Relaxed structures from a DFT study of these cases:
- bis(acetylacetonato)dicarbonylruthenium adsorbed on a full inhibitor layer of acetylacetone (enol) (bound by Hacac → C5H7O2* + ½ H2; 2.5 per nm²) on bare Ru(0001)
- the reaction Ru(acac)2(CO)2 → Ru(acac)2(CO)* + CO* (Ru(acac)2(CO)2 = bis(acetylacetonato)dicarbonylruthenium) at a full inhibitor layer of acetylacetone (enol) (bound by Hacac → C5H7O2* + ½ H2; 2.5 per nm²) on bare Ru(0001)
- the reaction [C5H6O2]H* + Ru(acac)2(CO)2 → [C5H6O2]Ru(acac)(CO)2* + Hacac (Ru(acac)2(CO)2 = bis(acetylacetonato)dicarbonylruthenium) at a full inhibitor layer of acetylacetone (enol) (bound by Hacac → C5H7O2* + ½ H2; 2.5 per nm²) on bare Ru(0001)
- bis(acetylacetonato)dicarbonylruthenium adsorbed on a full inhibitor layer of acetylacetone (enol) (bound by Hacac → C5H7O2* + ½ H2; 2.5 per nm²), less one molecule per cell, on bare Ru(0001)
- the reaction Ru(acac)2(CO)2 → Ru(acac)2(CO)* + CO* (Ru(acac)2(CO)2 = bis(acetylacetonato)dicarbonylruthenium) at a full inhibitor layer of acetylacetone (enol) (bound by Hacac → C5H7O2* + ½ H2; 2.5 per nm²), less one molecule per cell, on bare Ru(0001)

They can include metastable forms and reference structures, such as a clean host or a free molecule. Learned potentials proposed many of the starting structures, and made any amorphous part.

A slab (C27H35O12Ru101), relaxed in r2SCAN+rVV10 with the first 50 atoms held:
175
Lattice="13.485 0 0 -6.7425 11.6784 0 0 0 30" pbc="T T F"
Ru 0 1.557 6
Ru 2.697 1.557 6
Ru 5.394 1.557 6
Ru 8.091 1.557 6
Ru 10.788 1.557 6
Ru -1.349 3.893 6
Ru 1.348 3.893 6
Ru 4.045 3.893 6
Ru 6.742 3.893 6
Ru 9.439 3.893 6
Ru -2.697 6.229 6
Ru 0 6.229 6
Ru 2.697 6.229 6
Ru 5.394 6.229 6
Ru 8.091 6.229 6
Ru -4.046 8.564 6
Ru -1.349 8.564 6
Ru 1.348 8.564 6
Ru 4.045 8.564 6
Ru 6.742 8.564 6
Ru -5.394 10.9 6
Ru -2.697 10.9 6
Ru 0 10.9 6
Ru 2.697 10.9 6
Ru 5.394 10.9 6
Ru 1.348 0.779 8.126
Ru 4.045 0.779 8.126
Ru 6.742 0.779 8.126
Ru 9.439 0.779 8.126
Ru 12.136 0.779 8.126
Ru 0 3.114 8.126
Ru 2.697 3.114 8.126
Ru 5.394 3.114 8.126
Ru 8.091 3.114 8.126
Ru 10.788 3.114 8.126
Ru -1.349 5.45 8.126
Ru 1.348 5.45 8.126
Ru 4.045 5.45 8.126
Ru 6.742 5.45 8.126
Ru 9.439 5.45 8.126
Ru -2.697 7.786 8.126
Ru 0 7.786 8.126
Ru 2.697 7.786 8.126
Ru 5.394 7.786 8.126
Ru 8.091 7.786 8.126
Ru -4.046 10.121 8.126
Ru -1.349 10.121 8.126
Ru 1.348 10.121 8.126
Ru 4.045 10.121 8.126
Ru 6.742 10.121 8.126
Ru 2.706 1.563 10.219
Ru 1.337 3.884 10.206
Ru -2.707 6.228 10.244
Ru 0.005 6.222 10.246
Ru 2.709 6.213 10.249
Ru 5.391 6.219 10.239
Ru 1.343 8.577 10.244
Ru -2.707 10.901 10.249
Ru 0.008 10.905 10.234
Ru 2.707 10.907 10.23
Ru 10.789 1.55 10.277
Ru 0.019 1.55 10.256
Ru 5.393 1.564 10.252
Ru 8.1 1.552 10.251
Ru -1.35 3.884 10.259
Ru 4.023 3.909 10.278
Ru 6.74 3.895 10.262
Ru 9.442 3.897 10.26
Ru 8.087 6.231 10.252
Ru -4.048 8.554 10.25
Ru -1.348 8.566 10.256
Ru 4.05 8.564 10.251
Ru 6.747 8.564 10.268
Ru -5.401 10.906 10.26
Ru 5.388 10.908 10.26
Ru 4.048 0.733 12.279
Ru 6.707 0.759 12.273
Ru 12.16 0.769 12.33
Ru 5.382 3.105 12.296
Ru 8.076 3.115 12.3
Ru 10.813 3.117 12.297
Ru 0.008 3.154 12.289
Ru -1.34 5.421 12.261
Ru 6.732 5.429 12.279
Ru 9.466 5.428 12.338
Ru 1.305 5.49 12.314
Ru -0.001 7.75 12.276
Ru -2.66 7.776 12.301
Ru 2.703 7.846 12.273
Ru 5.385 7.766 12.298
Ru -4.035 10.114 12.293
Ru -1.363 10.136 12.255
Ru 1.308 10.106 12.307
Ru 4.057 10.128 12.27
Ru 6.701 10.104 12.305
Ru 1.379 0.757 12.436
Ru 9.471 0.803 12.433
Ru 2.658 3.073 12.392
Ru 8.063 7.782 12.381
Ru 4.071 5.424 12.489
C 3.563 2.552 14.019
C 0.491 1.065 14.111
C 0.997 6.288 14.336
H 6.225 10.2 14.263
O 6.776 0.652 14.369
C 9.319 1.86 14.448
O 4.753 2.612 14.357
H 11.085 3.204 14.444
C 2.395 6.588 14.415
C -3.92 6.946 14.446
O -2.826 7.712 14.426
O 2.763 7.862 14.394
C 8.115 8.98 14.411
O -4.211 9.747 14.423
C 1.092 11.523 14.426
O 12.807 0.905 14.474
H 7.394 2.017 14.537
O 8.171 2.685 14.463
C 9.702 5.531 14.502
C 4.822 5.953 14.486
O 5.144 7.344 14.461
C 8.269 7.579 14.538
H 4.218 7.787 14.547
H -3.455 9.049 14.518
C 0.907 10.114 14.451
C 9.143 0.452 14.563
C 3.441 5.602 14.581
H 0.349 7.151 14.557
H 6.796 5.035 14.671
H -0.1 9.795 14.711
H -2.801 5.214 14.831
H 0.655 5.366 14.78
H 8.884 4.973 14.947
H 1.695 9.513 14.887
H 3.169 4.656 15.029
H 7.451 7.016 14.957
C 6.937 9.704 14.976
H 3.199 11.542 15.002
Ru 2.034 1.855 15.131
C 10.484 2.534 15.097
C 5.866 5.183 15.242
O 3.439 0.375 15.369
H 11.192 1.807 15.482
O 0.63 3.355 15.457
H 5.502 4.193 15.503
H 6.306 9.011 15.529
H 7.294 10.512 15.612
H 10.105 3.167 15.902
H -1.145 5.102 15.897
H -1.959 9.715 15.902
H 6.12 5.734 16.155
H -1.085 11.223 16.155
C -3.174 11.387 16.44
C -1.897 10.606 16.535
C 0.545 3.974 16.572
O 3.21 2.676 16.67
O 0.962 1.097 16.759
C -0.775 4.648 16.816
H -1.497 3.885 17.12
C 2.794 3.496 17.541
C -4.085 11.294 17.506
C 1.426 0.262 17.597
C 1.529 4.092 17.559
H -0.714 5.405 17.596
H -1.692 10.282 17.554
H 4.668 4.284 18.157
H -3.809 10.642 18.322
H 1.294 4.725 18.403
H 6.332 11.213 18.382
C 3.789 3.828 18.617
C -6.227 11.655 18.758
H 4.123 2.903 19.092
H 0.245 0.917 19.243
H 3.383 4.503 19.367
H -5.777 10.982 19.485

A slab (C27H35O12Ru101), relaxed in r2SCAN+rVV10 with the first 50 atoms held:
175
Lattice="13.485 0 0 -6.7425 11.6784 0 0 0 30" pbc="T T F"
Ru 0 1.557 6
Ru 2.697 1.557 6
Ru 5.394 1.557 6
Ru 8.091 1.557 6
Ru 10.788 1.557 6
Ru -1.349 3.893 6
Ru 1.348 3.893 6
Ru 4.045 3.893 6
Ru 6.742 3.893 6
Ru 9.439 3.893 6
Ru -2.697 6.229 6
Ru 0 6.229 6
Ru 2.697 6.229 6
Ru 5.394 6.229 6
Ru 8.091 6.229 6
Ru -4.046 8.564 6
Ru -1.349 8.564 6
Ru 1.348 8.564 6
Ru 4.045 8.564 6
Ru 6.742 8.564 6
Ru -5.394 10.9 6
Ru -2.697 10.9 6
Ru 0 10.9 6
Ru 2.697 10.9 6
Ru 5.394 10.9 6
Ru 1.348 0.779 8.126
Ru 4.045 0.779 8.126
Ru 6.742 0.779 8.126
Ru 9.439 0.779 8.126
Ru 12.136 0.779 8.126
Ru 0 3.114 8.126
Ru 2.697 3.114 8.126
Ru 5.394 3.114 8.126
Ru 8.091 3.114 8.126
Ru 10.788 3.114 8.126
Ru -1.349 5.45 8.126
Ru 1.348 5.45 8.126
Ru 4.045 5.45 8.126
Ru 6.742 5.45 8.126
Ru 9.439 5.45 8.126
Ru -2.697 7.786 8.126
Ru 0 7.786 8.126
Ru 2.697 7.786 8.126
Ru 5.394 7.786 8.126
Ru 8.091 7.786 8.126
Ru -4.046 10.121 8.126
Ru -1.349 10.121 8.126
Ru 1.348 10.121 8.126
Ru 4.045 10.121 8.126
Ru 6.742 10.121 8.126
Ru 0.004 1.559 10.232
Ru 5.389 1.553 10.238
Ru 8.093 1.552 10.247
Ru 6.758 3.91 10.24
Ru -2.703 6.231 10.245
Ru 2.711 6.219 10.246
Ru 5.398 6.223 10.233
Ru 1.346 8.57 10.238
Ru 0.004 10.9 10.229
Ru 2.711 10.908 10.221
Ru 2.687 1.559 10.267
Ru 10.781 1.556 10.271
Ru -1.338 3.879 10.266
Ru 1.36 3.878 10.256
Ru 4.032 3.91 10.266
Ru 9.444 3.902 10.254
Ru 0.007 6.213 10.253
Ru 8.09 6.239 10.251
Ru -4.046 8.558 10.253
Ru -1.353 8.567 10.258
Ru 4.043 8.56 10.254
Ru 6.748 8.572 10.262
Ru -5.398 10.915 10.253
Ru -2.697 10.909 10.25
Ru 5.388 10.902 10.261
Ru 6.708 0.744 12.258
Ru 12.079 0.717 12.316
Ru 5.434 3.126 12.258
Ru 8.084 3.122 12.292
Ru 10.795 3.122 12.291
Ru -1.329 5.411 12.27
Ru 6.742 5.447 12.272
Ru 9.476 5.433 12.34
Ru 1.308 5.479 12.336
Ru -2.66 7.779 12.303
Ru -0.01 7.765 12.26
Ru 2.686 7.825 12.275
Ru 5.383 7.779 12.301
Ru -4.038 10.137 12.3
Ru -1.353 10.133 12.264
Ru 1.322 10.098 12.29
Ru 4.061 10.112 12.271
Ru 6.703 10.114 12.291
Ru 1.402 0.744 12.448
Ru 3.983 0.785 12.365
Ru 9.449 0.808 12.433
Ru -0.003 3.149 12.38
Ru 2.704 3.074 12.351
Ru 8.06 7.812 12.391
Ru 4.09 5.42 12.461
C -0.021 1.485 13.623
C 4.249 2.288 13.962
O 6.754 0.591 14.33
O 5.301 2.828 14.338
C 1.006 6.093 14.426
C 2.382 6.453 14.426
C -3.883 6.953 14.447
O 5.083 7.347 14.449
O -2.796 7.727 14.423
O 2.692 7.748 14.386
C 8.122 8.97 14.431
O -4.217 9.755 14.431
C 0.92 10.07 14.419
C 1.078 11.484 14.405
C 9.256 1.851 14.463
H 7.329 2.027 14.526
O 8.111 2.673 14.452
H 10.986 3.208 14.471
C 9.76 5.538 14.504
C 4.84 5.947 14.503
C 8.298 7.569 14.537
H 4.129 7.743 14.522
H -3.446 9.088 14.537
C 9.108 0.442 14.565
O 12.801 1.111 14.585
C 3.48 5.518 14.56
H 0.328 6.92 14.662
H -0.089 9.74 14.653
H 6.826 10.688 14.725
Ru 2.804 1.467 14.844
H 6.806 5.014 14.8
H -2.735 5.241 14.84
H 0.734 5.155 14.875
H 1.701 9.476 14.878
H 3.265 4.544 14.983
H 8.949 4.973 14.953
H 7.49 6.992 14.954
H 3.179 11.548 15
C 10.398 2.537 15.128
O 1.404 2.977 15.141
H 6.074 9.088 15.056
C 6.985 9.671 15.101
C 5.892 5.276 15.347
O -2.666 11.594 15.356
H 11.108 1.814 15.508
H -0.784 4.018 15.545
H 5.515 4.353 15.775
H 10.01 3.165 15.935
H -1.527 9.243 16.147
O 1.465 0.675 16.237
H 6.155 5.968 16.154
H 7.272 9.794 16.152
C 1.12 3.402 16.314
C -0.309 3.828 16.507
C -2.718 10.986 16.471
O 3.778 2.179 16.603
H -0.61 10.692 16.571
C -1.52 10.134 16.784
H -0.836 2.989 16.972
H -0.398 4.698 17.158
C -4.976 11.644 17.242
C 1.983 3.496 17.407
C -3.761 10.988 17.409
C 3.273 2.955 17.464
H -1.524 9.808 17.823
H 6.471 11.399 17.822
H 5.043 3.807 18.28
H 1.619 4.027 18.276
H -3.617 10.409 18.311
C -6.044 11.555 18.298
C 4.162 3.267 18.636
H 0.651 0.836 18.821
H -5.851 10.765 19.022
H 4.515 2.333 19.076
H 3.658 3.867 19.392

A slab (C27H35O12Ru101), relaxed in r2SCAN+rVV10 with the first 50 atoms held:
175
Lattice="13.485 0 0 -6.7425 11.6784 0 0 0 30" pbc="T T F"
Ru 0 1.557 6
Ru 2.697 1.557 6
Ru 5.394 1.557 6
Ru 8.091 1.557 6
Ru 10.788 1.557 6
Ru -1.349 3.893 6
Ru 1.348 3.893 6
Ru 4.045 3.893 6
Ru 6.742 3.893 6
Ru 9.439 3.893 6
Ru -2.697 6.229 6
Ru 0 6.229 6
Ru 2.697 6.229 6
Ru 5.394 6.229 6
Ru 8.091 6.229 6
Ru -4.046 8.564 6
Ru -1.349 8.564 6
Ru 1.348 8.564 6
Ru 4.045 8.564 6
Ru 6.742 8.564 6
Ru -5.394 10.9 6
Ru -2.697 10.9 6
Ru 0 10.9 6
Ru 2.697 10.9 6
Ru 5.394 10.9 6
Ru 1.348 0.779 8.126
Ru 4.045 0.779 8.126
Ru 6.742 0.779 8.126
Ru 9.439 0.779 8.126
Ru 12.136 0.779 8.126
Ru 0 3.114 8.126
Ru 2.697 3.114 8.126
Ru 5.394 3.114 8.126
Ru 8.091 3.114 8.126
Ru 10.788 3.114 8.126
Ru -1.349 5.45 8.126
Ru 1.348 5.45 8.126
Ru 4.045 5.45 8.126
Ru 6.742 5.45 8.126
Ru 9.439 5.45 8.126
Ru -2.697 7.786 8.126
Ru 0 7.786 8.126
Ru 2.697 7.786 8.126
Ru 5.394 7.786 8.126
Ru 8.091 7.786 8.126
Ru -4.046 10.121 8.126
Ru -1.349 10.121 8.126
Ru 1.348 10.121 8.126
Ru 4.045 10.121 8.126
Ru 6.742 10.121 8.126
Ru 2.694 1.553 10.244
Ru 5.384 1.552 10.238
Ru 8.091 1.552 10.244
Ru 10.781 1.56 10.24
Ru 6.757 3.908 10.24
Ru -2.701 6.229 10.248
Ru 2.711 6.215 10.246
Ru 5.399 6.221 10.235
Ru 1.347 8.57 10.235
Ru 4.044 8.557 10.249
Ru 0.005 10.902 10.229
Ru 2.711 10.911 10.216
Ru 0.005 1.549 10.253
Ru -1.338 3.882 10.269
Ru 1.359 3.877 10.263
Ru 4.028 3.906 10.27
Ru 9.446 3.898 10.255
Ru 0.008 6.215 10.252
Ru 8.093 6.235 10.251
Ru -4.046 8.556 10.254
Ru -1.352 8.567 10.256
Ru 6.748 8.566 10.269
Ru -5.399 10.911 10.259
Ru -2.705 10.911 10.253
Ru 5.397 10.904 10.254
Ru 6.704 0.745 12.256
Ru 12.08 0.727 12.327
Ru 0.011 3.132 12.326
Ru 5.435 3.123 12.255
Ru 8.083 3.116 12.29
Ru 10.818 3.111 12.286
Ru -1.329 5.416 12.269
Ru 6.743 5.44 12.273
Ru 9.484 5.427 12.341
Ru 1.311 5.484 12.33
Ru -2.657 7.782 12.299
Ru -0.006 7.767 12.259
Ru 2.692 7.825 12.272
Ru 5.383 7.767 12.297
Ru -4.037 10.127 12.306
Ru -1.356 10.135 12.261
Ru 1.321 10.101 12.284
Ru 4.053 10.128 12.261
Ru 6.692 10.108 12.306
Ru 3.956 0.776 12.365
Ru 9.464 0.805 12.441
Ru 2.679 3.056 12.36
Ru 8.068 7.792 12.387
Ru 1.348 0.763 12.527
Ru 4.088 5.422 12.462
C -0.014 0.835 13.873
C 4.213 2.292 13.932
O 6.753 0.588 14.328
O 5.27 2.815 14.328
H 6.149 9.944 14.331
C 9.263 1.828 14.446
H 10.928 3.248 14.441
C 1.019 6.114 14.412
C 2.399 6.471 14.421
C -3.849 6.94 14.445
O -2.774 7.729 14.42
O 2.712 7.764 14.383
C 8.133 8.937 14.448
C 0.902 10.059 14.405
C 1.07 11.473 14.4
H 7.338 2.021 14.528
O 8.124 2.662 14.453
C 9.804 5.528 14.504
C 4.854 5.957 14.497
O 5.109 7.357 14.452
C 8.327 7.542 14.539
H 4.162 7.76 14.528
H -3.443 9.091 14.548
O -4.223 9.746 14.45
C 9.106 0.42 14.562
C 3.492 5.533 14.562
H -0.111 9.734 14.627
H 0.345 6.944 14.651
H 6.821 5.018 14.771
H -2.687 5.241 14.835
O 12.883 0.808 14.909
Ru 2.776 1.476 14.854
H 0.744 5.183 14.873
H 1.675 9.457 14.866
H 3.275 4.56 14.986
H 9.001 4.955 14.957
H 7.527 6.951 14.952
C 6.938 9.607 15.044
H 3.169 11.522 15.005
C 10.422 2.504 15.086
O 1.297 2.922 15.06
C 5.907 5.269 15.325
H 11.176 1.781 15.369
H -0.856 4.042 15.436
O -2.652 11.635 15.377
H 7.258 10.496 15.578
H 5.532 4.337 15.733
H 6.411 8.912 15.697
H 10.074 3.063 15.961
H 6.174 5.943 16.146
H -1.473 9.293 16.145
C 1.034 3.417 16.213
O 1.529 0.704 16.335
C -0.392 3.847 16.402
H -0.546 10.746 16.529
C -2.657 11.033 16.496
O 3.751 2.273 16.572
C -1.447 10.187 16.775
H -0.926 3.01 16.862
H -0.481 4.718 17.052
C 1.91 3.586 17.288
C -4.886 11.676 17.337
C 3.212 3.078 17.385
C -3.665 11.031 17.472
H -1.417 9.868 17.815
H 6.603 11.255 17.948
H 1.538 4.159 18.126
H 4.922 4.066 18.175
H -3.488 10.454 18.369
C -5.939 11.568 18.403
C 4.079 3.479 18.547
H 0.637 0.882 18.831
H 4.493 2.584 19.014
H -5.662 10.874 19.194
H 3.537 4.068 19.286
